DFT results

At the r²SCAN level, Rh8Al [I4/mmm] shows an Im ε_inter at ħω = 3 eV of 15 and an Im ε_inter at ħω = 5 eV of 5.2. According to r2SCAN+rVV10, m-TaS3 has an Im ε_inter at ħω = 3 eV of 7.1 and an Im ε_inter at ħω = 5 eV of 11. According to r²SCAN, Zr4AuGa3 [Pmm2] has an Im ε_inter at ħω = 0.5 eV of 57, an Im ε_inter at ħω = 0.75 eV of 43, an Im ε_inter at ħω = 1 eV of 32, an Im ε_inter at ħω = 1.25 eV of 20, an Im ε_inter at ħω = 1.5 eV of 18 and an Im ε_inter at ħω = 2 eV of 13. According to r²SCAN, AlMg3La2 [R-3m] has an Im ε_inter at ħω = 0.5 eV of 58, an Im ε_inter at ħω = 0.75 eV of 53, an Im ε_inter at ħω = 1 eV of 45, an Im ε_inter at ħω = 1.25 eV of 35, an Im ε_inter at ħω = 1.5 eV of 31 and an Im ε_inter at ħω = 2 eV of 20. According to r²SCAN, Ca2Pt4CuSn3 [P-4m2] has an Im ε_inter at ħω = 3 eV of 7.7 and an Im ε_inter at ħω = 5 eV of 6.2. According to r²SCAN, InAg2Ba2 [P4/mbm] has an Im ε_inter at ħω = 3 eV of 7.4 and an Im ε_inter at ħω = 5 eV of 3.1. At the r²SCAN level, Mg5Sc [P4/mmm] shows an Im ε_inter at ħω = 0.5 eV of 55, an Im ε_inter at ħω = 0.75 eV of 53, an Im ε_inter at ħω = 1 eV of 66, an Im ε_inter at ħω = 1.25 eV of 56, an Im ε_inter at ħω = 1.5 eV of 39 and an Im ε_inter at ħω = 2 eV of 21. According to r²SCAN, LaRh2GeN [Cmcm] has an Im ε_inter at ħω = 0.5 eV of 84, an Im ε_inter at ħω = 0.75 eV of 47, an Im ε_inter at ħω = 1 eV of 30, an Im ε_inter at ħω = 1.25 eV of 26, an Im ε_inter at ħω = 1.5 eV of 20 and an Im ε_inter at ħω = 2 eV of 15. At the r²SCAN level, PtNbSi [Pnma] shows an Im ε_inter at ħω = 3 eV of 16 and an Im ε_inter at ħω = 5 eV of 11. At the r²SCAN level, AlNiLa2 [R3m] shows an Im ε_inter at ħω = 3 eV of 12 and an Im ε_inter at ħω = 5 eV of 4.8. At the r²SCAN level, BaMg6Al2 [P4/mmm] shows an Im ε_inter at ħω = 3 eV of 9.4 and an Im ε_inter at ħω = 5 eV of 1.6. At the r²SCAN level, Rh5Ni2Fe [I4/mmm] shows an Im ε_inter at ħω = 0.5 eV of 192, an Im ε_inter at ħω = 0.75 eV of 109, an Im ε_inter at ħω = 1 eV of 73, an Im ε_inter at ħω = 1.25 eV of 53, an Im ε_inter at ħω = 1.5 eV of 45 and an Im ε_inter at ħω = 2 eV of 32.